With r²SCAN+rVV10, we obtain for Fr2SbCl5 (I4mm) an average Bader charge of Fr of 0.88 e, an average Bader charge of Sb of 1.62 e and an average Bader charge of Cl of -0.68 e.
Calculations on Ca5Ta4O15 (P-3c1, no. 165) with r2SCAN meta-GGA yield an average Bader charge of Ca of 1.62 e, an average Bader charge of Ta of 2.99 e and an average Bader charge of O of -1.34 e.
Calculations on monoclinic CsSnCl3 with r²SCAN+rVV10 yield an average Bader charge of Cs of 0.88 e, an average Bader charge of Sn of 1.27 e and an average Bader charge of Cl of -0.72 e.
Calculations on Ga4SnSb2Se (I-42m, no. 121) with r²SCAN+rVV10 yield an average Bader charge of Ga of 0.40 e, an average Bader charge of Sn of -0.03 e, an average Bader charge of Sb of -0.39 e and an average Bader charge of Se of -0.79 e.
With r2SCAN meta-GGA, we obtain for Bi6NbO12 (R-3, no. 148) an average Bader charge of Bi of 1.99 e, an average Bader charge of Nb of 2.86 e and an average Bader charge of O of -1.23 e.
With r2SCAN meta-GGA, we obtain for TbCd3 (P63/mmc, no. 194) an average Bader charge of Tb of 1.43 e and an average Bader charge of Cd of -0.48 e.
Calculations on HgP2 (Pna21) with r2SCAN meta-GGA yield an average Bader charge of Hg of 0.24 e and an average Bader charge of P of -0.12 e.
With r2SCAN meta-GGA, we obtain for Sc2Rh4Ir2B (I4/mmm, no. 139) an average Bader charge of Sc of 1.66 e, an average Bader charge of Rh of -0.46 e, an average Bader charge of Ir of -0.82 e and an average Bader charge of B of 0.19 e.
Calculations on Tl2MoBr4Cl2 (C2/m, no. 12) with r²SCAN+U+rVV10 yield an average Bader charge of Tl of 0.75 e, an average Bader charge of Mo of 1.82 e, an average Bader charge of Br of -0.53 e and an average Bader charge of Cl of -0.59 e.
Calculations on Co2Ge3Se3 (R-3, no. 148) with r2SCAN meta-GGA yield an average Bader charge of Co of 0.08 e, an average Bader charge of Ge of 0.49 e and an average Bader charge of Se of -0.54 e.
With r²SCAN+U, we obtain for Eu3FeO6 (Cmc21, no. 36) an average Bader charge of Eu of 2.07 e, an average Bader charge of Fe of 1.72 e and an average Bader charge of O of -1.32 e.
Calculations on Ni5Si3 (C2/c, no. 15) with r2SCAN meta-GGA yield an average Bader charge of Ni of -0.33 e and an average Bader charge of Si of 0.55 e.